Calculated properties

- PdAgSn4 (space group P4/mmm): WC formation energy from the elements -0.21 eV atom⁻¹
- BaCa2ZnSnSiO8 (space group P3): DFT (r2SCAN) formation energy from the elements -2.65 eV atom⁻¹
- KHSe (space group Cc): DFT (PBEsol) formation energy from the elements -0.64 eV atom⁻¹; vs lab value: KHSe (R-3m): formation enthalpy = -35.9 kcal/mol (298 K)
- TaNbCN (space group C2/m): DFT (r2SCAN) formation energy from the elements -0.97 eV atom⁻¹